Simulation summary

Within r²SCAN+U, Co1 O6 Os1 Pb1 (P312) is found to have a principal component of the electric field gradient at the lead site of -4.67 ×10²¹ V/m², an EFG asymmetry parameter η at the Pb site of 0.00, a principal component of the electric field gradient at the cobalt site of 1.48 ×10²¹ V/m², an EFG asymmetry parameter η at the Co site of 0.00, a Co quadrupolar coupling constant C_Q (absolute value) of 15.0 MHz and a position of the highest-frequency peak in the cobalt NQR spectrum of 3.22 MHz.